{"compound": "wurtzite SiGe", "space_group": "P63mc", "method": "revPBE", "remark": "doubtful: it includes the strain energy of another functional's geometry", "energy relative to the Imm2 structure [meV/atom]": 22.48}
{"compound": "ilmenite-type zinc metasilicate", "space_group": "R-3, rhombohedral", "method": "DFT (PBEsol)", "energy relative to the Imm2 structure [meV/atom]": -78.96}
{"compound": "SnSi2", "space_group": "P6/mmm, hexagonal", "method": "DFT (LDA)", "remark": "doubtful: it includes the strain energy of another functional's geometry", "energy relative to the Imm2 structure [meV/atom]": 261.4}
{"compound": "BaCaZr2O6", "space_group": "P4/mmm, tetragonal", "method": "MACE-MPA-0 (machine-learned potential)", "energy relative to the Imm2 structure [meV/atom]": 57.22}
{"compound": "wurtzite silicon carbide", "system": "starting prototype: wurtzite", "method": "DFT (PBEsol)", "energy relative to the Imm2 structure [meV/atom]": -655.7}
{"compound": "ordered Sn0.5Ge0.5", "space_group": "P63mc, hexagonal", "method": "GFN1-xTB (tight binding)", "energy relative to the Imm2 structure [meV/atom]": -8.67}
{"compound": "Pb2HfTiO6", "space_group": "R3m, rhombohedral", "method": "WC", "remark": "doubtful: it includes the strain energy of another functional's geometry", "energy relative to the Imm2 structure [meV/atom]": -0.24}